Simulation summary

Within N12, HfPdSb (space group P-62m) is found to have an electronic DOS in a window of about ±0.4 eV centered on the Fermi energy of 0.614 states/eV per atom.

Y2Cu3GaGe4 (space group P-4m2) was studied in HSE06 hybrid DFT, where its electronic DOS in a window of about ±0.4 eV centered on the Fermi energy equals 0.152 states/eV per atom.

A neutral Te-on-Zr antisite in ZrPt2S2Te4 (space group P3m1) (36-atom cell) was studied in rev-vdW-DF2, where its electronic DOS in a window of about ±0.4 eV centered on the Fermi energy equals 0.431 states/eV per atom.

Within r2SCAN-L, the neutral point defect V_In (site 3 of 3) in In5Sn2Bi4 (space group P2/m) (supercell of 33 atoms) is found to have an electronic DOS in a window of about ±0.4 eV centered on the Fermi energy of 0.494 states/eV per atom.

The point defect Re_Pd in merenskyite (palladium ditelluride) (1 in every 9 substituted) was studied in r2SCAN meta-GGA, where its electronic DOS in a window of about ±0.4 eV centered on the Fermi energy equals 0.477 states/eV per atom.

Within HSE03, In substituting for Sc (8-fold site) in Sc5Sb3S (space group P63/mcm) (10% In) is found to have an electronic DOS in a window of about ±0.4 eV centered on the Fermi energy of 0.576 states/eV per atom.

Mg substituting for Sc in Sc4Rh7Ge6 (space group Im-3m) (1 in 8) was studied in HSE06 hybrid DFT, where its electronic DOS in a window of about ±0.4 eV centered on the Fermi energy equals 0.313 states/eV per atom.

Within GGA-PBEsol, Se substituting for P in Nb2PN (space group P63/mmc) (25% Se) is found to have an electronic DOS in a window of about ±0.4 eV centered on the Fermi energy of 0.521 states/eV per atom.

Within GGA-PBEsol, VSiGe (space group P3212) is found to have an electronic DOS in a window of about ±0.4 eV centered on the Fermi energy of 0.499 states/eV per atom and a ΔH_mix relative to VSi2 (P6222) and VGe2 (P6222) of 31.24 meV atom⁻¹.

Within r2SCAN meta-GGA, the point defect O_N (next to 6 Ta) in Ta2NbCN2 (space group P3m1) (1 in every 8 substituted) is found to have an electronic DOS in a window of about ±0.4 eV centered on the Fermi energy of 0.340 states/eV per atom.

Within GGA-PBEsol, Rh2Cu5NiPd4 (space group I4mm) is found to have an electronic DOS in a window of about ±0.4 eV centered on the Fermi energy of 1.081 states/eV per atom, a spin polarization ratio near the Fermi energy of -6.76 %, a maximum local spin moment of 0.631 μ_B and a ΔH_mix relative to RhNi3Pd2 (P4/mmm) and RhCu3Pd2 (P4/mmm) of -9.199 meV atom⁻¹.

A neutral Cu vacancy (site 4 of 4) in ScCu8Sn3 (space group P3m1) (36-atom cell) was studied in r2SCAN meta-GGA, where its electronic DOS in a window of about ±0.4 eV centered on the Fermi energy equals 0.351 states/eV per atom.